DFT results

SnZrBa6O2 in P4/mmm, tetragonal, +2% uniaxial strain along [001] by DFT-r2SCAN -> computed bandgap energy 0.00 eV